amorphous SiO2 with 4.1 OH per nm², reaction [C2H3O2]* + Ru(C6H6)(chd) → [C2H3O2]Ru(C6H6)* + chd (Ru(C6H6)(chd) = (benzene)(1,3-cyclohexadiene)ruthenium) at a full inhibitor layer of acetic acid (bound by AcOH + OH* → C2H3O2* + H2O; 3.4 per nm²), 1.45 nm² cell | optB88-vdW//r2SCAN+rVV10 (remark: not checked against measurements; from a constrained structure, not a true saddle; one patch of a glass that a learned potential made; the products lie above the transition state; the slab has a lower form) | transition-state energy relative to the separated reactants: 1.94 eV
amorphous Si3N4 film surface with NH2 and NH site densities of 4.3 and 4.3 nm⁻², respectively, reaction N-H* + MoCl5 → N-MoCl4* + HCl at a full inhibitor layer of CF3COOH (bound by CF3COOH + NH2* → C2O2F3* + NH3; 3.4 per nm²), less one molecule per cell,, slab cell with a surface area of 1.16 nm² | HSE06-D3(BJ)//r2SCAN+rVV10 (remark: not checked against measurements; its edge-sharing tetrahedra may be unusually reactive; one patch of a glass that a learned potential made; the slab has a lower form) | transition-state energy relative to the separated reactants: 0.20 eV | transition-state energy relative to the adsorbed state: 1.34 eV | change in transition-state energy due to the inhibitor (inhibited − uninhibited, most favorable site on each): 1.47 eV | reaction energy from the separated reactants to the adsorbed products: -0.06 eV | ΔEr for non-interacting reactants going to non-interacting products: -0.15 eV